Simulation summary

We ran DFT (r2SCAN) on a (10-10) slab of GaCo3Sc2 [#194] (12.9 Å film) and found that its density of states within about 0.2 eV of the Fermi energy is 0.628 states/eV per atom, its spin polarisation near the Fermi level is -22.65 % and its maximum spin magnetic moment on a single atom is 1.860 Bohr magnetons.
We ran optB88-vdW on a (110) slab of AlWTi2 [#123] (6.8 Å film) and found that its density of states within about 0.2 eV of the Fermi energy is 1.255 states/eV per atom.
When a (101) slab of TaZr2Ge2 [#127] (9.9 Å film) is calculated with r²SCAN+SOC, the density of states within about 0.2 eV of the Fermi energy is 0.597 states/eV per atom.
When the (10-10) surface of ScHfP2 [R-3m] (5.3 Å film) is calculated with hybrid DFT (HSE06), the density of states within about 0.2 eV of the Fermi energy is 0.476 states/eV per atom.
When Hf2GeN [P63/mmc] is calculated with DFT (PBEsol), the density of states within about 0.2 eV of the Fermi energy is 0.344 states/eV per atom.
We ran HISS on SnV8 [#139] and found that its density of states within about 0.2 eV of the Fermi energy is 0.676 states/eV per atom.
When a (101) surface slab of Ru2WTa3 (about 9 Å thick ({310} on the underlying cubic axes), with Pt for the outermost Ru) is calculated with hybrid DFT (HSE06), the density of states within about 0.2 eV of the Fermi energy is 0.553 states/eV per atom.
When Au4Y [#12] is calculated with hybrid DFT (HSE06), the density of states within about 0.2 eV of the Fermi energy is 0.235 states/eV per atom.
When Au2RhNb2 [#71] is calculated with hybrid DFT (HSE06), the density of states within about 0.2 eV of the Fermi energy is 0.545 states/eV per atom.
When Zn3Cu2Au4 [#12] is calculated with DFT (PBEsol), the density of states within about 0.2 eV of the Fermi energy is 0.274 states/eV per atom, the VRH shear modulus G is 30.12 GPa, the isotropic Young's modulus in the Voigt–Reuss–Hill (VRH) scheme is 84.65 GPa, the Poisson's ratio (Voigt–Reuss–Hill average) is 0.405, the vL (polycrystal) is 3.684 km s⁻¹ and the transverse acoustic velocity vT in polycrystalline form is 1.469 km s⁻¹.
When a (001) slab of Ti2Ge [#129] (14.2 Å film) is calculated with HSEsol, the density of states within about 0.2 eV of the Fermi energy is 0.492 states/eV per atom.
When CoZrSi3 [#65] is calculated with DFT (r2SCAN), the density of states within about 0.2 eV of the Fermi energy is 0.292 states/eV per atom.
We ran r²SCAN+rVV10 on a (100) slab of RhFe5 [#12] (17.2 Å film) and found that its density of states within about 0.2 eV of the Fermi energy is 0.508 states/eV per atom, its spin polarisation near the Fermi level is -52.26 % and its maximum spin magnetic moment on a single atom is 3.280 Bohr magnetons.
When a (110) slab of AlRhIrMg [#216] (4.3 Å film) is calculated with DFT (PBEsol), the density of states within about 0.2 eV of the Fermi energy is 1.182 states/eV per atom.
We ran HSE12 on CoY2Si2 [#12] and found that its density of states within about 0.2 eV of the Fermi energy is 0.298 states/eV per atom, its spin polarisation near the Fermi level is -33.14 % and its maximum spin magnetic moment on a single atom is 1.883 Bohr magnetons.
We ran DFT (PBEsol) on Al4NiCoRu2 [#139] and found that its density of states within about 0.2 eV of the Fermi energy is 0.504 states/eV per atom, its VRH shear modulus G is 110.5 GPa, its isotropic Young's modulus in the Voigt–Reuss–Hill (VRH) scheme is 279.2 GPa, its single-crystal elastic constant C11 is 364.3 GPa, its single-crystal elastic constant C12 is 82.40 GPa and its single-crystal elastic constant C13 is 136.7 GPa.
When the (110) surface of TiMn2Al [Fm-3m] (8.3 Å film) is calculated with DFT (r2SCAN) (remark: doubtful), the density of states within about 0.2 eV of the Fermi energy is 0.583 states/eV per atom, the spin polarisation near the Fermi level is -7.25 % and the maximum spin magnetic moment on a single atom is 3.506 Bohr magnetons.
When a (11-20) slab of Sn3AgPd5 [#193] (7.9 Å film) is calculated with DFT (r2SCAN), the density of states within about 0.2 eV of the Fermi energy is 0.449 states/eV per atom.
When AlHf2 [#140] is calculated with DFT (r2SCAN), the density of states within about 0.2 eV of the Fermi energy is 0.921 states/eV per atom.
When a (110) slab of CoMoVTi [#216] (4.2 Å film) is calculated with DFT-LDA, the density of states within about 0.2 eV of the Fermi energy is 1.015 states/eV per atom.
We ran HSEsol+SOC on a (100) slab of Zn3PtBa [#107] (8.8 Å film) (remark: doubtful: the cells may differ in a second way, such as a distortion that only some of them made, so their differences needn't come from the stated change) and found that its density of states within about 0.2 eV of the Fermi energy is 0.380 states/eV per atom.
When ReCaBa2O6 [#87] is calculated with optB88-vdW, the density of states within about 0.2 eV of the Fermi energy is 0.474 states/eV per atom.
When the (001) surface of Nb2Sn [I4/mmm] (18.1 Å film) is calculated with r²SCAN+SOC, the density of states within about 0.2 eV of the Fermi energy is 0.800 states/eV per atom.
We ran DFT (r2SCAN) on a (11-20) slab of V4C3 [#166] (5.8 Å film) and found that its density of states within about 0.2 eV of the Fermi energy is 0.699 states/eV per atom.
When a (110) slab of ordered PdGe0.5Si0.5 [#99] (9.6 Å film) is calculated with r²SCAN+rVV10, the density of states within about 0.2 eV of the Fermi energy is 0.227 states/eV per atom.
When a (11-20) slab of Al2CuRu3 [#164] (4.2 Å film) is calculated with DFT (r2SCAN), the density of states within about 0.2 eV of the Fermi energy is 1.207 states/eV per atom.
When a two-dimensional (2D) nanosheet of MoTaS2Se2 [#10] (1 layer) is calculated with DFT-LDA, the density of states within about 0.2 eV of the Fermi energy is 0.547 states/eV per atom.
When a (101) slab of Sn2Pd4La [#140] (8.8 Å film) is calculated with hybrid DFT (HSE06), the density of states within about 0.2 eV of the Fermi energy is 0.440 states/eV per atom.
We ran DFT (PBEsol) on the (100) surface of CrB-type ScSi [Cmcm] (7.9 Å film) and found that its density of states within about 0.2 eV of the Fermi energy is 0.962 states/eV per atom.
We ran hybrid DFT (HSE06) on a (110) film of HfPdCu (about 7 Å thick) and found that its density of states within about 0.2 eV of the Fermi energy is 0.503 states/eV per atom.
We ran BEEF-vdW on a (001) surface slab of Cu2Y3Mg4 (about 8 Å thick (on the ordered crystal's own axes), with Sc for the outermost Y) (remark: doubtful) and found that its density of states within about 0.2 eV of the Fermi energy is 0.868 states/eV per atom.
When a (110) slab of Sn6GaBa2 [#225] (14.4 Å film) is calculated with DFT (PBEsol), the density of states within about 0.2 eV of the Fermi energy is 0.441 states/eV per atom.